Simulation summary

Task: estimate the vdW-DF-C09 result for a (010) slab of ordered Hf0.5Ti0.5Si2 (space group No. 38) (t_film = 5.4 Å).
Answer: near-Fermi-level density of states (DOS, window half-width ≈ 0.2 eV) 0.813 states/eV per atom

Q: What does DFT-PBEsol give for a (110) slab of Li2GeO3 (lithium metagermanate) (space group No. 36) (t_film = 4.8 Å)?
A: The ionization potential (IP) is 5.9 eV.

Task: estimate the PBE0 result for a (11-20) slab of InGa2PAs2 (space group No. 156) (t_film = 8.2 Å).
Answer: computed min. direct gap 2.489 eV

Q: What does DFT-PBE give for a (110) slab of B2 cobalt monoaluminide (space group No. 221) (t_film = 12.0 Å)?
A: The work function φ is 4.9 eV.

Task: estimate the DFT (r2SCAN) result for a substitutional nitrogen impurity at the carbon site (site 2 of 3) in 6H-carborundum (space group No. 186) (dopant: N, 16.7%) (remark: doubtful).
Answer: computed largest eigenvalue gap in the neighborhood of the Fermi level 1.219 eV
Experimentally, undoped SiC (6H, P63mc) has a band gap of 3.0 eV (indirect).

Q: What does hybrid DFT (HSE06) give for a (10-10) slab of cadmoselite (cadmium(II) selenide) (t_film = 7.5 Å)?
A: The electron affinity (EA) is 4.0 eV.
As measured, CdSe (P63mc) has an electron affinity of 4.95 eV (approximate value).

Q: What does revPBE give for ordered Mg0.25Zn0.75O (space group No. 221)?
A: The ΔE_mix vs. Fm-3m MgO and Fm-3m ZnO is -4.478 meV/atom.

Task: estimate the DFT-PBE result for a 2D sheet of MoSeTe (remark: doubtful).
Answer: ionization potential (IP) 5.5 eV

Q: What does RPBE give for the (110) surface of LaAu (space group Pm-3m) (15.8 Å film) (remark: doubtful: it includes the strain energy of another functional's geometry)?
A: The E_surf is 0.5 J/m².

Task: estimate the PBE+rVV10L result for a (001) surface slab of PtCu2Al2 (~13 Å thick ({110} of the parent tetragonal lattice), outermost Cu replaced by Co).
Answer: work function φ 4.3 eV

Q: What does HSE06@PBE give for a sheet of Sb2S3 (space group Pnma) (2 layers)?
A: The electron affinity (EA) is 3.9 eV.

Task: estimate the DFT-PBEsol result for a neutral O vacancy (site 4 of 8) in HfZr2GeO8 (space group Pm) (24-atom cell).
Answer: computed largest eigenvalue gap in the neighborhood of the Fermi level 3.472 eV and computed energy of the lowest unoccupied state relative to the highest occupied state 3.472 eV

Q: What does DFT-PBE give for a substitutional zirconium impurity at the indium site in HInO2 (space group No. 31) (substituted fraction x = 1/8)?
A: The a is 3.361 Å, the b is 4.698 Å, the cell length c is 5.399 Å, the mean dopant–neighbour distance over the 6 closest atoms is 2.157 Å and the ΔV/V (per-atom volumes) is 2.392 %.

Q: What does DFT-PBEsol give for a (11-20) slab of In2CS (space group No. 156) (t_film = 3.8 Å)?
A: The E_surf is 0.7 J/m².

Q: What does DFT-PBEsol give for ZnCdTe2 (space group I-42d)?
A: The a is 6.295 Å and the cell length c is 12.47 Å.

Task: estimate the DFT-PBE result for the (101) surface of HfWO4 (space group P4/mmm) (11.6 Å film).
Answer: work function φ 3.8 eV

Q: What does SevenNet-l3i5 (machine-learned potential) give for ordered Sn0.5Si0.5O2 (space group No. 65)?
A: The bulk elastic modulus is 216 GPa.

Task: estimate the DFT (r2SCAN) result for a (010) slab of ordered Ga0.5Al0.5N (space group No. 8) (t_film = 6.3 Å).
Answer: ionization potential (IP) 6.1 eV

Q: What does DFT-PBE give for a (11-20) slab of ordered PbS0.5Se0.5 (space group No. 166) (t_film = 6.5 Å)?
A: The mean nearest-neighbour distance is 2.931 Å, the distance between the top and bottom atomic planes of the slab is 4.305 Å and the closest atom–atom distance is 2.883 Å.

Task: estimate the r²SCAN+D3(BJ) result for ordered GaSe0.25S0.75 (space group No. 8).
Answer: average layer-to-layer distance 7.814 Å

Task: estimate the DFT-PBEsol result for AgCdSb (space group F-43m).
Answer: near-Fermi-level density of states (DOS, window half-width ≈ 0.4 eV) 0.328 states/eV per atom

Q: What does WC give for a (100) slab of θ-aluminum(III) oxide (space group No. 12) (t_film = 17.2 Å) (remark: doubtful: it includes the strain energy of another functional's geometry)?
A: The E_surf is 1.0 J/m².
Measurements on Al2O3 (phase not stated) find a mean surface energy of 0.905 J/m² (polycrystal).

Task: estimate the DFT (r2SCAN) result for a (110) slab of cubic diamond (carbon) (H-terminated 18.9 Å slab).
Answer: computed min. direct gap 2.377 eV
Measurements on bulk C (diamond, Fd-3m) find a smallest direct gap of 7.3 eV.

Task: estimate the DFT-PBEsol result for Si2CGe (space group No. 156).
Answer: near-Fermi-level density of states (DOS, window half-width ≈ 0.4 eV) 0.183 states/eV per atom